{"formula": "WRu2Al", "sg": "Fm-3m", "xc": "MACE-MPA-0 (machine-learned potential)", "frequency of the lowest Γ-point optical mode (negative values denote imaginary frequencies) [cm⁻¹]": 107.3}
{"formula": "NbIrCo₂", "sg": "P4/mmm", "xc": "MACE-MPA-0 (machine-learned potential)", "frequency of the lowest Γ-point optical mode (negative values denote imaginary frequencies) [cm⁻¹]": 120.0}